With LDA, we obtain for a (100) slab of Cd2Cu9Ca (#127) (film thickness 4.1 Å) an electron work function of 4.4 eV.

Calculations on a (11-20) slab of Sn6AuNi3 (#166) (film thickness 8.5 Å) with r2SCAN+rVV10 yield an electron work function of 4.6 eV.

With r²SCAN, we obtain for the (10-10) surface of Sr3PdSn3Bi2 (P-62m) (21.2 Å film) an electron work function of 2.9 eV.

With r²SCAN, we obtain for a (110) slab of Pd2TiZr (#123) (film thickness 6.5 Å) an electron work function of 3.9 eV.

With r2SCAN+SOC, we obtain for a (10-10) slab of SnPd2Sc (#194) (film thickness 11.6 Å) an electron work function of 3.8 eV.

Calculations on a (110) slab of Pd3Ta2 (#139) (film thickness 6.0 Å) with HSE06 yield an electron work function of 4.3 eV.

With r²SCAN, we obtain for a (001) slab of PdZrGe (#62) (film thickness 11.5 Å) an electron work function of 3.5 eV.

Calculations on a (100) slab of WTiSi (#62) (film thickness 10.0 Å) with r²SCAN yield an electron work function of 3.3 eV.

With HSE06, we obtain for a (10-10) slab of ZnPd2Y3 (#164) (film thickness 12.8 Å) an electron work function of 3.2 eV.

With GGA-PBEsol, we obtain for a (010) slab of Al2Co3Ti (#65) (film thickness 18.3 Å) an electron work function of 4.7 eV.

With SOGGA, we obtain for a (110) slab of Sc5Sb4S (#139) (film thickness 5.7 Å) an electron work function of 4.0 eV.

With GGA-PBEsol, we obtain for a (11-20) slab of InTi4SiC2 (#187) (film thickness 4.6 Å) an electron work function of 3.6 eV.

Calculations on the (001) surface of SrPtIn (P213) (3.5 Å film) with HISS yield an electron work function of 3.7 eV.

With LDA, we obtain for a (101) slab of PdCoZr4 (#124) (film thickness 4.1 Å) an electron work function of 3.2 eV.

Calculations on a thin (100)-oriented layer of Co2CaSi2 (about 10 Å thick, with zinc in place of the outermost cobalt) with GGA-PBEsol yield an electron work function of 4.2 eV.

Calculations on a (100) slab of Ca5Sr4Ba4 (#87) (film thickness 22.2 Å) with GGA-PBEsol yield an electron work function of 2.4 eV.